| compound | symmetry | system | method | result |
|---|---|---|---|---|
| Ag$_{5}$Al$_{4}$ | I4/mmm, No. 139 | V$_{Ag}^{×}$ (next to 6 Ag and 6 Al), 27-atom cell | r²SCAN+D3(BJ) | density of states within about 0.4 eV of the Fermi level 0.318 states/eV per atom |
| Hf$_{3}$S$_{4}$Te$_{2}$ | P3m1, No. 156 | Ta$_{Hf}$ (site 2 of 3), 1 in 12 | HSEsol | density of states within about 0.4 eV of the Fermi level 0.209 states/eV per atom |
| AuLa$_{2}$ | Pnma, No. 62 | - | SG4 | density of states within about 0.4 eV of the Fermi level 1.036 states/eV per atom |
| PrB4 | P4/mbm | - | GGA-PBEsol | density of states within about 0.4 eV of the Fermi level 1.277 states/eV per atom; spin polarisation near the Fermi level 82.22 %; largest spin moment on one atom 1.722 μB |
| Co2FeAl | Fm-3m | Ge substituting for Co, 1 in 16 | r²SCAN | density of states within about 0.4 eV of the Fermi level 0.320 states/eV per atom; spin polarisation near the Fermi level 7.41 %; net spin moment of the cell 41.02 μB; largest spin moment on one atom 3.006 μB |
| SrPdSn3 | I4mm | Zr substituting for Sr, 1 in 5 | optB88-vdW | density of states within about 0.4 eV of the Fermi level 0.400 states/eV per atom |
| Mg$_{14}$NiSn | P$\bar{6}$m2, No. 187 | V$_{Mg}^{×}$ (next to 10 Mg and 2 Ni), 32-atom cell | HISS | density of states within about 0.4 eV of the Fermi level 0.296 states/eV per atom |
| AlIr$_{2}$Mo$_{12}$Pt | Pmm2, No. 25 | H$_{i}^{×}$, 32-atom cell | HSE03 | density of states within about 0.4 eV of the Fermi level 0.713 states/eV per atom |